First-principles data

When the tin-sodium pair (Sn_{Si}–Na_{i}) in low quartz (silica) (charge +1, atom: O with 1 Si at 1.63 Å, 1 Sn at 1.94 Å and 1 Na at 2.36 Å, 1.9 Å from the defect) is calculated with DFT (r2SCAN), the ground-state partial charge on oxygen from Bader analysis is -1.47 e and the Bader charge difference Δq of O (defective minus pristine crystal) is 0.16 e. We ran DFT (r2SCAN) on the boron-boron pair (B_{Mg}–B_{Mg}) in MgO (magnesium oxide) (charge state 0) (remark: leaves out electrons in basins with no nucleus) and found that its average Bader charge of 2 O atoms 3.9 Å from the defect center is -1.64 e. When an O atom (bonded to N and Hf of the surface) of adsorbed atomic O on aminated monoclinic HfO2(001), with 3.8 bridging NH2 and 3.8 bridging OH per nm² (coverage 0.95 per nm²) is calculated with r2SCAN on r2SCAN+rVV10 geometries (remark: the surface is metastable, as it has a lower form; at best metastable, as a reacted form is lower; a bond of the surface opens), the Bader effective charge of oxygen in the ground state is -0.73 e, the final-state Bader charge of O, including the core-hole charge is -0.39 e and the increase in the adsorbate's Bader electron population with the core hole (an overestimate of the charge transfer) is 0.66. When an excess oxygen atom in a-Ni60Nb40 (in one cell, at the highest saddle of the easiest endless path, with nearby atoms Ni 1.89, Nb 2.02, Nb 2.03, Ni 2.17, Nb 2.29, Nb 2.57 Å away) is calculated with DFT (r2SCAN) (remark: a learned potential made the glass), the QTAIM charge on O is -1.24 e, the approximate partial volume of O is 7.5 Å3 and the largest shift in a host atom's position (one nickel atom) is 0.48 Å. When a surface O atom (bonded to H and Zn, and to Ga of the adsorbate; 0.6 Å above the adsorbate-free surface's top heavy atom) beside the adsorbed product of the step O-H* + Ga(NMe2)3 → O-Ga(NMe2)2* + HNMe2 on hydroxylated (0001) surface of wurtzite ZnO with 5.6 bridging OH groups per nm² (adsorbate coverage of 0.92 per nm²) is calculated with r2SCAN on r2SCAN+rVV10 geometries (remark: the slab has an unscreened polarization field; the product may have lower forms), the Bader effective charge of oxygen in the ground state is -1.28 e and the final-state Bader charge of O, including the core-hole charge is -0.82 e. We ran DFT (r2SCAN) on the calcium-fluorine pair (Ca_{Zr}–F_{O}) in monoclinic zirconia [P21/c, #14] (O site (3 × Zr, 2.05–2.16 Å), q = -1) and found that its net Bader charge of one oxygen atom located 3.1 Å from the centre of the defect is -1.31 e, its net Bader charge of one oxygen atom located 3.3 Å from the centre of the defect is -1.36 e, its average Bader charge of 2 O atoms 3.4 Å from the defect center is -1.35 e, its net Bader charge of one zirconium atom located 3.5 Å from the centre of the defect is 2.64 e, its average Bader charge of 2 O atoms 3.6 Å from the defect center (lower-valued of 2 types at that distance) is -1.33 e and its Bader charge on a single O atom at 3.6 Å from the defect centre, the higher of 2 distinct values there is -1.30 e. We ran DFT (r2SCAN) on Re on Ti's site in rutile TiO2 [P42/mnm] (charge +3) and found that its average Bader charge of 5 O atoms 1.9 Å from the defect center is -1.06 e, its net Bader charge of one oxygen atom located 2.0 Å from the centre of the defect is -1.12 e, its average Bader charge of 2 Ti atoms 3.1 Å from the defect center is 2.32 e, its average Bader charge of 7 O atoms 3.5 Å from the defect center is -1.16 e, its net Bader charge of one titanium atom located 3.7 Å from the centre of the defect is 2.34 e and its average Bader charge of 2 O atoms 4.6 Å from the defect center is -1.14 e. When C on O's site next to Mg on Al's site in α-Al2O3 [R-3c] (charge +1) is calculated with DFT (r2SCAN), the average Bader charge of 2 O atoms 2.8 Å from the defect center is -1.67 e, the net Bader charge of one aluminum atom located 2.8 Å from the centre of the defect is 2.49 e, the net Bader charge of one oxygen atom located 3.0 Å from the centre of the defect is -1.67 e, the net Bader charge of one oxygen atom located 3.1 Å from the centre of the defect is -1.66 e, the net Bader charge of one aluminum atom located 3.2 Å from the centre of the defect is 2.51 e and the net Bader charge of one oxygen atom located 3.3 Å from the centre of the defect is -1.67 e. When the hafnium-yttrium pair (Hf_{La}–Y_{La}) in A-type lanthanum oxide (charge +1, on the O site with 4 La at 2.37 to 2.45 Å, atom: O with 1 Hf at 2.16 Å, 1 Y at 2.54 Å and 3 La at 2.62 to 3.00 Å, 2.2 Å from the defect) is calculated with DFT (r2SCAN), the ground-state partial charge on oxygen from Bader analysis is -1.42 e and the Bader charge difference Δq of O (defective minus pristine crystal) is 0.02 e. We ran r2SCAN on r2SCAN+rVV10 geometries on a surface O atom (bonded to H and Ta, and to Zr of the adsorbate; donating an H bond to O; 1.1 Å below the adsorbate-free surface's top heavy atom) beside the adsorbed product of the step O-Zr(NMe2)3* + H2O → O-Zr(NMe2)2(OH)* + HNMe2 (earlier: Zr(NMe2)4 binds at O-H and loses NMe2 as HNMe2) on amorphous Ta2O5 surface at a coverage of 4.7 OH per nm² (adsorbate coverage of 0.79 per nm²) (remark: one small patch, and a learned potential made the glass; the surface is metastable, as it has a lower form; one NMe2 had taken a further hydrogen beforehand, which the equation doesn't show; the product may have lower forms) and found that its Bader effective charge of oxygen in the ground state is -1.33 e and its final-state Bader charge of O, including the core-hole charge is -0.84 e. When an O atom (in CO; bonded to C) of the adsorbed product of the step Ni(CO)4 → Ni(CO)3* + CO* on adsorbate-free Pt (111) facet (adsorbate coverage of 0.94 per nm²) is calculated with r2SCAN on r2SCAN+rVV10 geometries (remark: the program warned about the relaxation's electronic state; the product may have lower forms), the Bader effective charge of oxygen in the ground state is -1.09 e, the final-state Bader charge of O, including the core-hole charge is -0.72 e and the increase in the adsorbate's Bader electron population with the core hole (an overestimate of the charge transfer) is 0.90. When a surface O atom (bonded to 3 In, and to Al of the adsorbate; 0.4 Å below the adsorbate-free surface's top heavy atom) beside the adsorbed product of the step O-H* + AlCl3 → O-AlCl2* + HCl on hydroxylated bixbyite In2O3(111) surface with 3.4 bridging OH groups per nm² (adsorbate coverage of 0.56 per nm²) is calculated with r2SCAN on r2SCAN+rVV10 geometries (remark: the product may have lower forms), the Bader effective charge of oxygen in the ground state is -1.45 e and the final-state Bader charge of O, including the core-hole charge is -0.88 e. When Sr on Hf's site next to Y on Zr's site in HfZrO4 [Pc] (polar orthorhombic phase, Hf and Zr in alternate (001) planes, charge -1) is calculated with DFT (r2SCAN), the net Bader charge of one oxygen atom located 1.6 Å from the centre of the defect is -0.75 e, the net Bader charge of one oxygen atom located 2.0 Å from the centre of the defect is -1.33 e, the net Bader charge of one oxygen atom located 2.2 Å from the centre of the defect is -1.34 e, the net Bader charge of one oxygen atom located 2.7 Å from the centre of the defect is -1.35 e, the Bader charge on a single O atom at 2.8 Å from the defect centre, the lower of 2 distinct values there is -1.33 e and the Bader charge on a single O atom at 2.8 Å from the defect centre, the higher of 2 distinct values there is -0.75 e. When Al on Y's site next to interstitial O in cubic Y2O3 [Ia-3] (charge +2, on the Y site with 6 O at 2.25 to 2.33 Å) is calculated with DFT (r2SCAN), the net Bader charge of one oxygen atom located 1.0 Å from the centre of the defect is -0.29 e, the average Bader charge of 2 O atoms 2.0 Å from the defect center is -0.71 e, the net Bader charge of one oxygen atom located 2.1 Å from the centre of the defect is -1.51 e, the average Bader charge of 3 O atoms 2.3 Å from the defect center is -1.55 e, the average Bader charge of 2 Y atoms 3.5 Å from the defect center is 2.21 e and the average Bader charge of 2 Y atoms 3.6 Å from the defect center is 2.20 e. When Mg on Al's site next to interstitial H in rhombohedral LaAlO3 [R-3c] (charge 0) is calculated with DFT (r2SCAN), the net Bader charge of one oxygen atom located 3.7 Å from the centre of the defect is -1.56 e, the net Bader charge of one lanthanum atom located 3.9 Å from the centre of the defect is 2.14 e, the net Bader charge of one lanthanum atom located 4.0 Å from the centre of the defect is 2.14 e, the net Bader charge of one aluminum atom located 4.2 Å from the centre of the defect is 2.51 e and the net Bader charge of one aluminum atom located 4.6 Å from the centre of the defect is 2.51 e. When the nitrogen-silicon pair (N_{O}–Si_{Hf}) in zircon-type hafnium silicate (charge -1, atom: O with 2 Si at 1.64 to 1.74 Å and 1 Hf at 2.17 Å, 1.7 Å from the defect) is calculated with DFT (r2SCAN), the ground-state partial charge on oxygen from Bader analysis is -1.59 e and the Bader charge difference Δq of O (defective minus pristine crystal) is -0.11 e. When a surface O atom (bonded to Ga and In, and to Ga of the adsorbate; 0.4 Å below the adsorbate-free surface's top heavy atom; one of 2 alike) beside the adsorbed product of the step O-H* + O-GaMe2* → (O)2GaMe* + CH4 (earlier: GaMe3 binds at O-H and loses Me as CH4) on amorphous InGaZnO4 surface at a coverage of 6.9 OH per nm² (adsorbate coverage of 0.86 per nm²) is calculated with r2SCAN on r2SCAN+rVV10 geometries (remark: one small patch, and a learned potential made the glass; the surface is metastable, as it has a lower form; the product may have lower forms), the Bader effective charge of oxygen in the ground state is -1.23 e, the final-state Bader charge of O, including the core-hole charge is -0.76 e and the range (max − min) of O 1s shifts over like atoms in the initial-state approximation is 0.07 eV. We ran r2SCAN on r2SCAN+rVV10 geometries on a surface O atom (bonded to Ge, and to Zn of the adsorbate; level with the adsorbate-free surface's top heavy atom) beside the adsorbed product of the step O-H* + ZnEt2 → O-ZnEt* + C2H6 on dimerized Ge(100) (2×1) fully covered by OH/H pairs, one per dimer, with the OH groups in line along one side of the row (adsorbate coverage of 0.78 per nm²) (remark: the product may have lower forms) and found that its Bader effective charge of oxygen in the ground state is -1.22 e and its final-state Bader charge of O, including the core-hole charge is -0.75 e. When an O atom (in C11H19O2; bonded to C, and to 2 Mo of the surface; one of 2 alike) of reacted 2,2,6,6-tetramethyl-3,5-heptanedione (enol) (split into C11H19O2 (on Mo) and H (on O)) on Mo(110), with half a layer of O in threefold hollows (2×1) (coverage 0.55 per nm²) is calculated with r2SCAN on r2SCAN+rVV10 geometries (remark: other products may be lower), the Bader effective charge of oxygen in the ground state is -1.22 e, the final-state Bader charge of O, including the core-hole charge is -0.78 e and the increase in the adsorbate's Bader electron population with the core hole (an overestimate of the charge transfer) is 0.69. We ran r2SCAN on r2SCAN+rVV10 geometries on an O atom (bonded to C and Si; one of 2 alike) of intact adsorbed SiPh(OMe)3 on adsorbate-free Cu (111) facet (adsorbate coverage of 0.67 per nm²) (remark: the hole is probably overscreened in this small cell; a charge-transfer final state, so the main line may lie higher) and found that its final-state Bader charge of O, including the core-hole charge is -0.80 e and its increase in the adsorbate's Bader electron population with the core hole (an overestimate of the charge transfer) is 0.56. We ran r2SCAN on r2SCAN+rVV10 geometries on a surface O atom (bonded to H and Sn, and to In of the adsorbate; 0.1 Å above the adsorbate-free surface's top heavy atom; one of 2 alike) beside the adsorbed product of the step O-H* + O-InMe2* → (O)2InMe* + CH4 (earlier: InMe3 binds at O-H and loses Me as CH4) on hydroxylated rutile SnO2(110) with 4.7 terminal and 4.7 bridging OH per nm² (adsorbate coverage of 0.78 per nm²) (remark: the product may have lower forms) and found that its Bader effective charge of oxygen in the ground state is -1.28 e, its final-state Bader charge of O, including the core-hole charge is -0.80 e and its range (max − min) of O 1s shifts over like atoms in the initial-state approximation is 0.21 eV. When an O atom (bonded to 2 Zr at 2.13 to 2.31 Å and 2 Hf at 2.17 to 2.30 Å; 3.5 Å from the defect's centre; 4.1 Å into the orthorhombic Hf0.5Zr0.5O2 from the electrode's outer plane that the polarization points away from) at interstitial H (1.5 Å into the orthorhombic Hf0.5Zr0.5O2 from the electrode's outer plane that the polarization points away from) in a stack of metal–insulator–metal stack of o-Hf0.5Zr0.5O2 with W(001) as both electrodes is calculated with DFT (r2SCAN) (remark: one small model of the interface), the Bader atomic charge Q_B(O) in the electronic ground state is -1.38 e and the change in the atom's electron count on creating its core hole, for bands within about 1 eV of the Fermi level is 0.00. When an O atom (in CHO2; bonded to C, and to 3 Ti of the surface; one of 2 alike) of reacted HCOOH (split into CHO2 (on Ti) and H (on Ti)) on bare Ti(0001) (coverage 0.84 per nm²) is calculated with r2SCAN on r2SCAN+rVV10 geometries (remark: other products may be lower), the Bader effective charge of oxygen in the ground state is -1.24 e, the final-state Bader charge of O, including the core-hole charge is -0.78 e, the increase in the adsorbate's Bader electron population with the core hole (an overestimate of the charge transfer) is 0.55 and the range (max − min) of O 1s shifts over like atoms in the initial-state approximation is 0.12 eV. We ran DFT (r2SCAN) on N on O's site next to a vacancy of O in ZrSiO4 [I41/amd] (charge +3) and found that its net Bader charge of one oxygen atom located 3.8 Å from the centre of the defect is -1.48 e, its average Bader charge of 2 O atoms 4.0 Å from the defect center is -1.46 e and its net Bader charge of one oxygen atom located 5.3 Å from the centre of the defect is -1.61 e.